DFT results

Task: estimate the RPBE ΔSCF on r2SCAN+rVV10 geometries result for a Co atom (bonded to 3 C and N, and to 2 Ru of the surface) of intact adsorbed Co(CO)3(NO) on adsorbate-free Ru(0001) (0.99 nm⁻² coverage) (remark: not checked against measurements; partly dissociated, with a bond stretched by over 18%; less sure for a transition metal in a compound).
Answer: core-level Co 2p3/2 binding-energy shift (relative to Co bonded to N and 3 C in gaseous Co(CO)3(NO), after adding the adsorbate-free surface's work function) -3.50 eV

Q: What does RPBE ΔSCF on r2SCAN+rVV10 geometries give for a Co atom (in C6H5CoO; bonded to 6 C, and to 3 Ti of the surface) of the adsorbed product of the step CoCp(CO)2 → Co(C5H5)(CO)* + CO* on adsorbate-free Ti(0001) (0.84 nm⁻² coverage) (remark: not checked against measurements; the product may have lower forms; less sure for a transition metal in a compound)?
A: The core-level Co 2p3/2 binding-energy shift (relative to Co bonded to 7 C in gaseous CoCp(CO)2, after adding the adsorbate-free surface's work function) is -3.35 eV.

Q: What does PBEsol ΔSCF on r2SCAN+rVV10 geometries give for a surface Co atom (bonded to 9 Co, and to Al of the adsorbate; level with the adsorbate-free surface's top heavy atom; one of 3 alike) beside the adsorbed product of the step AlMe3 → AlMe2* + Me* on adsorbate-free Co(0001) (1.19 nm⁻² coverage) (remark: its lab check passed, but had no case like this; the product may have lower forms; about the mean of a spin-split line)?
A: The core-level Co 2p3/2 binding-energy shift (relative to the substrate's own line) is -0.15 eV.

Q: What does r2SCAN ΔSCF on r2SCAN+rVV10 geometries give for a Co atom (in C5H5Co; bonded to 5 C, and to 4 Al of the surface) of the adsorbed product of the step CoCp2 → Co(C5H5)* + C5H5* on adsorbate-free Al(111) (0.91 nm⁻² coverage) (remark: not checked against measurements; the product may have lower forms; less sure for a transition metal in a compound)?
A: The core-level Co 2p3/2 binding-energy shift (relative to Co bonded to 7 C in gaseous CoCp(CO)2, after adding the adsorbate-free surface's work function) is -3.91 eV, the initial-state part of the Co 2p3/2 shift (relative to Co bonded to 7 C in gaseous CoCp(CO)2, after adding the adsorbate-free surface's work function) is -0.70 eV and the final-state (screening) part of the Co 2p3/2 shift (relative to Co bonded to 7 C in gaseous CoCp(CO)2, after adding the adsorbate-free surface's work function) is -3.21 eV.